Simulation summary

Formula & System & Method & Remark & Gallium-71 quadrupolar coupling magnitude C_Q averaged across 7 sites where the atom is gallium [MHz] & Lowest gallium-71 quadrupolar coupling magnitude C_Q across 7 sites where the atom is gallium [MHz] & Maximum magnitude of C_Q(⁷¹Ga) over 7 such Ga sites [MHz] & 1σ variability of the ⁷¹Ga QCC magnitude (C_Q) among 7 Ga sites [MHz] \\
\hline
amorphous InGaZnO4 & nearest metal to an H on metal at an O vacancy holding two H (charge 0) & r2SCAN & such values missed their lab check; a learned potential made the glass; some sites include a lasting rearrangement of the glass & 14.6 & 7.8 & 25.9 & 6.7 \\